Calculated properties

compound	symmetry	case	method	remark	result
amorphous In-Ga-Zn-O (In:Ga:Zn = 3:1:1)	-	O atom (bonded to 3 In and 1 Zn; 3.23 Å from the defect) at an O vacancy holding two H (charge 0; as two H on metals; the missing O was bonded to 3 In and 1 Ga; nearest metals Ga at 1.8 Å, In at 2.3 Å, In at 2.7 Å, In at 2.7 Å and In at 3.4 Å)	r2SCAN	such values missed their lab check; a learned potential made the glass	oxygen-17 quadrupolar coupling C_Q 2.57 MHz; EFG asymmetry parameter η 0.75
RhCl(PF3)* → RhCl* + PF3* step on Si-terminated RhSi(011), MnP prototype, with b < a < c	-	-	optB88-vdW//rev-vdW-DF2	this method puts whole depositions too far uphill	energy of reaction with all species adsorbed separately 0.50 eV
neutral loss of CBrI2 from rearranged gaseous CBrI3⁺ yielding I⁺	-	-	ωB97M-V//ωB97X-D3(BJ)	not checked against measurements	E_diss at 0 K 2.82 eV
N-substituted GaAs (F-43m, As-site dopant fraction 6.25%, dopant concentration 1.4×10²¹ cm⁻³)	-	neutral dopants arranged periodically, fixed undoped r2SCAN cell, without spin-orbit interaction	r2SCAN	not checked against measurements	L-valley energy relative to the conduction band minimum in the undoped host 0.411 eV
GaF3(01-12) at its fivefold site	-	reaction Ga* + 3 F* + 3 Si(CH3)3(OCH3)(g) → Ga vacancy + Ga(OCH3)3(g) + 3 SiF(CH3)3(g) at a top Ga atom (originally bonded to 5 F), 2.01 nm² cell	RPBE//r2SCAN+rVV10	r2SCAN+rVV10 missed its lab check on which materials etch	ΔE_overall per atom removed 1.42 eV
the reaction Co(acac)* + O* → Co(CH3C(O)CHC(CH2)O)* + OH* on Co(0001)	-	acac: acetylacetonate	rev-vdW-DF2	this method missed its lab check; the barrier may be too low, as DFT didn't follow the whole path	E_TS − E_IS, with the reactants adsorbed separately as the initial state 1.04 eV
Ru	P63/mmc	Sn on Ru's site at the I1 stacking fault on (0001)	r2SCAN	this method missed its lab check; the reference site may not be converged	Δγ per 1% of sites (dilute random solution estimate) -23.6 mJ/m²
adsorbate-free AlAs(110)	-	reaction AsH3(g) → AsH2* + H* (dissociative adsorption; AsH2 goes to the Al atom and H to the As atom) at two bonded surface atoms (bare Al and bare As), 1.36 nm² slab cell	r2SCAN+rVV10	this method missed its lab check on barriers; a higher saddle may lie on the way	E_a from the adsorbed state 1.11 eV; ΔE‡ measured from the infinitely separated reactants 0.29 eV; reverse activation energy 0.55 eV